Calculated properties

Calculations on a surface Mo atom (bonded to H, O and 10 Mo, and to Ge of the adsorbate; 1.1 Å below the adsorbate-free surface's top heavy atom; one of 2 alike) beside reacted GeH4 (split into GeH3 (on Mo) and H (on Mo)) on Mo(110), with half a layer of O in threefold hollows (2×1) (coverage 0.89 per nm²) with r2SCAN on r2SCAN+rVV10 geometries (remark: other products may be lower) yield an initial-state Bader charge of Mo (no core hole) of 0.46 e, a Bader charge on Mo in the core-hole state, including the charge of the hole of -0.01 e and an initial-state Mo 3d5/2 CLS range over like atoms (max − min) of 0.08 eV.